Calculated properties

| Formula | Case | Method | Bader effective charge of an individual Al atom at a distance of 2.9 Å from the defect center [e] | ⟨q_Bader⟩ over 2 O atoms at 3.0 Å from the defect centre [e] | ⟨q_Bader⟩ over 2 O atoms at 3.1 Å from the defect centre [e] | Bader effective charge of an individual O atom at a distance of 3.5 Å from the defect center [e] | Bader effective charge of an individual O atom at a distance of 3.6 Å from the defect center [e] | Bader effective charge of an individual O atom at a distance of 4.0 Å from the defect center [e] |
|---|---|---|---|---|---|---|---|---|
| alpha-Al2O3 | nearest-neighbor Va_{O}–N_{O} pair, net charge -1 e | r2SCAN meta-GGA | 2.49 | -1.69 | -1.68 | -1.69 | -1.69 | -1.67 |